compound & space group & method & relative mass increase Δm/m_0 for the first Fe uptake step [%] \\
\hline
rhombohedral U5C2S2 & R-3m & r2SCAN meta-GGA & 37.1 \\
rhombohedral U5CN3 & R3m & r2SCAN meta-GGA & 19.1 \\
tetragonal U2As3Se & P4mm & r2SCAN meta-GGA & 2.1 \\